Simulation summary

HSE06 (partly with r2SCAN force constants) + T-matrix and Boltzmann transport run on ZnInGaO4 [No. 160], Au on the Zn site (Au_Zn), ordered approximant, net defect charge +1 e, 1×10²⁶ defects/m³, e-ph scattering omitted (remark: the same calculation in r2SCAN missed its lab check on dopants that give free carriers; the defect's scattering is probably a little low; the real, disordered material conducts heat much less well) finished: lattice thermal conductivity perpendicular to the c axis at 300 K = 18.2 W m-1 K-1, lattice thermal conductivity along the c axis at 300 K = 14.7 W m-1 K-1
r2SCAN+rVV10 run on Si(110), with one H on each top Si atom, etch step (*Si)(*SiH)2SiH + H2O(g) → (*Si)(*SiH)2Si(OH) + H2(g) (H2O replacing H), 1.25 nm² cell finished: r(Si–O) (newly formed bond, product) = 1.66 Å
optB88-vdW//rev-vdW-DF2 run on CH3C(CH)CC(CH)CH3/Ru(10-11) adsorption system (remark: the same calculation in rev-vdW-DF2 missed its lab check) finished: formation energy relative to CH4(g) and H2(g) = 4.60 eV
transition-state theory on HSE06-D3(BJ)//r2SCAN+rVV10 with a ωB97M-V cluster correction run on α-cristobalite SiO2(101) slab with 4.9 single Si–OH groups per square nanometer of surface, reaction O-SiH2(NEt2)* + NH2 → O-SiH(NEt2)* + NH3 (hydrogen abstraction by a radical; following O-H* + SiH2(NEt2)2 → O-SiH2(NEt2)* + HNEt2; the grafted Si is bonded to one O of the surface), computational cell spanning 1.63 nm^2 (remark: not checked against measurements; depends by tenths of an eV on whether the radical is hydrogen-bonded; depends on whether the radical takes a hydrogen bond) finished: common logarithm of the rate coefficient in s⁻¹ for reaction from the adsorbed state at T = 300 °C = 10.0, common logarithm of the rate coefficient in s⁻¹ for reaction from the adsorbed state at T = 400 °C = 10.3